DFT results

MgZn4Se3Te2 (R3m), -1% biaxial strain in the (0001) plane / HSE06 hybrid DFT / unit-cell edge length a: 4.145 Å / unit cell dimension c: 52.14 Å / mass per unit volume: 4.995 g/cm³ / average nearest-neighbour interatomic distance: 2.524 Å / shortest bond length from Te to its first coordination sphere: 2.604 Å / largest Te–ligand distance in the first coordination shell: 2.788 Å